Computed values

r2SCAN predicts that a neutral S vacancy (site 2 of 2) in K2Mn3S4 in P2/c (36-atom cell) (remark: not the ground state) has a mean radial shift ⟨Δr⟩ of the defect's first neighbours (negative if inward) of -0.179 Å and a largest displacement magnitude among host-lattice atoms of 0.380 Å.
r2SCAN predicts that P(Te) (next to 2 Ac, 3 Na and 1 Sb) in AcNa2SbTe4 in P2/m (1 in every 16 substituted) has a substitutional energy of 1.86 eV.
HSE06 predicts that GaAg2SrSi in I4mm has an electronic density of states near the Fermi level (within about 0.2 eV) of 0.305 states/eV per atom.
r2SCAN gives W3Te4 in R-3 an atomic volume of 26.6 A^3/atom.
HSE06 gives V(Co)⁰ in NiCo8B2Si4 in I-42m (30-atom supercell) an electronic density of states near the Fermi level (within about 0.4 eV) of 0.402 states/eV per atom.
PBEsol gives V(W)⁰ in WSi5C6 in Pmm2 (48-atom supercell) an electronic density of states near the Fermi level (within about 0.4 eV) of 0.186 states/eV per atom.
PBEsol gives a neutral Sc-on-Fe antisite (site 1 of 2) in LaScFe2O6 in R3 (40-atom cell, from the pure elements) (remark: doubtful) an E_f of -5.23 eV.
PBEsol gives Mn(Ti) (site 1 of 4) in NbTi4HfN6 in P3m1 (1 in every 16 substituted) a substitutional energy of 3.66 eV.
r2SCAN+rVV10 gives O(i)⁰ in Ni3PtRu3Ge4 in P3m1 (33-site supercell, all Δμ = 0 relative to the elemental phases) (remark: doubtful: a reported test of magnetic order or of stability may not show what is said of it) an E_f of -1.85 eV.
r2SCAN+D3(BJ)-ATM gives Ru7SSi8 in P1 (small pair separation) (remark: doubtful: a label or description may not fit the structure that was computed) an E(pair) − E(isolated defects) of -1.032 eV.
HSE12s predicts that Ag3Mg4 in R-3 (remark: doubtful) has an electronic density of states near the Fermi level (within about 0.4 eV) of 0.284 states/eV per atom.
PET-MAD-S 1.6 (machine-learned potential) predicts that Al(Ge) (next to 6 Cu and 3 Rh) in RhCuGe in P-62m (1 in every 9 substituted) (remark: doubtful: it relaxed to a cell whose proportions differ from the given one's by over 8%) has a substitutional energy of -0.64 eV.
MS1 predicts that V(Cr)⁰ in CrB2 in P6_3/mmc (chromium-rich, 48 atoms/cell) (remark: doubtful: it includes the strain energy of another functional's geometry) has an E_f of 2.98 eV.
r2SCAN gives In(Ga) in Ga2SiS in I-42d (1 in every 20 substituted) a lattice parameter a of 5.556 Å, a lattice parameter c of 11.29 Å, an average distance from the dopant site to its 4 nearest neighbors of 2.566 Å and a lattice volume change on a per-atom basis of 1.202 %.
HSE12 gives a (101) slab of CuRh in I4_1/amd (film thickness 9.9 Å) an electronic density of states near the Fermi level (within about 0.2 eV) of 0.477 states/eV per atom.
PBEsol predicts that Hf5Si4 in P63/mcm has an E_f of -0.81 eV per atom.